First-principles data

PET-OMat-S (machine-learned potential) run on cubic Cu3AsSe4 in P-43m, cubic finished: compression modulus = 64 GPa
PBEsol run on CaZn3Au4 in P4/mmm finished: compression modulus = 102 GPa
PBEsol run on tetragonal Ga2Sr3Se6 in I4/mmm, tetragonal finished: compression modulus = 47 GPa
LDA run on tetragonal Pt2NbMg in P4/mmm, tetragonal finished: compression modulus = 199 GPa
MACE-MPA-0 (machine-learned potential) run on V7Pt in Im-3m finished: compression modulus = 210 GPa
PBEsol run on rhombohedral CrV3Ta2 in R-3m, rhombohedral finished: compression modulus = 226 GPa
PBEsol run on hexagonal SnCuBa in P63/mmc, hexagonal finished: compression modulus = 45 GPa
PBEsol run on tetragonal ZnRuNbHf in I4/mmm, tetragonal finished: compression modulus = 172 GPa